First-principles data

DFT-r2SCAN run on GdHO [Pnma, #62] finished: formation energy = -2.40 eV/atom